Computed values

Calculations on Ag<sub>3</sub>K<sub>2</sub>RbSb<sub>2</sub> [R-3m, no. 166] with r2SCAN yield a static permittivity of 12. With PBEsol, we obtain for PbAgCsF<sub>6</sub> [P312, no. 149] a lowest optical phonon at the zone centre (negative if imaginary) of 35.32 cm⁻¹.